When In2AlGa5P6Sb2 (#6) is calculated with GFN1-xTB (tight binding), the ΔH_mix relative to InAl3P3Sb (R3m) and InGa3P3Sb (R3m) is -9.635 meV per atom.